tetragonal CaPb2Cl6 [P42/mnm] by r²SCAN shifted to the HSE06 gap + SOC → long-wavelength index of refraction 1.92, clamped-ion dielectric permittivity ε(∞) 3.67, n at 589 nm 1.98, static electronic birefringence 0.049, birefringence at 589 nm 0.049, V-number 18
monoclinic Mg2Ni3O8 [C2/m] by r²SCAN+U shifted to the HSE06 gap → refractive index at 589 nm normal to the bc plane 2.76, refractive index along the b axis at 589 nm 2.98, c-axis refractive index at 589 nm 3.02
hexagonal ScHfAu2Ga2 [P-6m2] by r2SCAN → shear modulus G 57.8 GPa, elastic modulus 150 GPa, lateral contraction ratio ν 0.30, D_calc 11.5 g/cc, K 122 GPa, A^U 0.29
orthorhombic Sc6RhZn2 [Immm] by r2SCAN → interband part of Im ε(ω) at a photon energy of 0.5 eV 50, interband part of Im ε(ω) at a photon energy of 0.75 eV 39, interband part of Im ε(ω) at a photon energy of 1 eV 35, interband part of Im ε(ω) at a photon energy of 1.25 eV 34, interband part of Im ε(ω) at a photon energy of 1.5 eV 28, interband part of Im ε(ω) at a photon energy of 2 eV 21
La2TaON3 [Immm] by r2SCAN → electron density-of-states effective mass 1.1 m_e, effective density of states in the conduction band at 300 K 2.9e+19 per cm³, energy offset of the second conduction band from the first 0.59 eV, hole eff. mass 0.83 m_e, mh* (DOS) 1.8 m_e, NV (300 K) 5.9e+19 per cm³
tetragonal ordered Ba0.75Sr0.25Zn [P4/mmm] by r2SCAN → shear modulus G 16.5 GPa, elastic modulus 40.3 GPa, lateral contraction ratio ν 0.22, D_calc 4.84 g/cc, K 24.2 GPa, A^U 0.13
tetragonal RbTbTe4 [P4/nbm] by r²SCAN+rVV10 shifted to the HSE06 gap (remark: 4f levels left out) → theoretical excess of the optical onset over the energy gap 1.22 eV, direct absorption onset at α = 10 μm⁻¹ 2.01 eV, direct absorption coefficient at 589 nm 12 per μm, maximum theoretical PV efficiency for a 0.5-micrometer-thick absorber (direct absorption only) 6.0 %
tetragonal Cu6TiMoSe8 [P-42m] by r2SCAN → real part ε1 of the complex permittivity for 633 nm light 8.7, Im(ε) at 633 nm 4.1
monoclinic ScAlCl6 [C2] by r²SCAN+rVV10 → electron effective mass along b 4.4 m_e, electron m* at 4° relative to the a axis 4.5 m_e, electron effective mass at 4° from the normal to the ab plane 22 m_e
triclinic CoMn2Ti3(PO4)6 [P1] by r²SCAN+U → mean Co Bader volume 8.9 Å3, mean Mn Bader volume 11.6 Å3, mean Ti Bader volume 6.8 Å3, mean P Bader volume 2.8 Å3, mean O Bader volume 15.4 Å3
C13H10N2O4 [P-1] by r²SCAN+rVV10 → energy separation between the two highest valence bands 0.15 eV
monoclinic Sr2PbCdCl8 [P2/m] by r²SCAN shifted to the HSE06 gap + SOC → refractive index (589 nm, 45° from c) 1.80, refractive index at 589 nm for light polarized at 45° to a 1.84, refractive index along the b axis at 589 nm 1.88
orthorhombic PbReO4I [Pmn21] by r²SCAN shifted to the HSE06 gap + SOC → index of refraction along a at a wavelength of 589 nm 2.69, refractive index along the b axis at 589 nm 2.47, c-axis refractive index at 589 nm 2.35
tetragonal LaSc2Zn3 [P4/mmm] by r2SCAN → number of 5d electrons per lanthanum atom in filled states 2.8, occupied La 5d band centre relative to EF -1.59 eV, number of 4f electrons per lanthanum atom in filled states 0.2, occupied La 4f band centre relative to EF -0.93 eV, number of 3d electrons per scandium atom in filled states 2.1, occupied Sc 3d band centre relative to EF -1.50 eV
cubic Ti2WCu [Fm-3m] by r2SCAN → formation energy from the elements 0.0 eV per atom
hexagonal CaAlGe [P-6m2] by r2SCAN → L* (CIELAB colour) 69, a* value -7, CIELAB yellow-blue coordinate b* -4, C*ab 8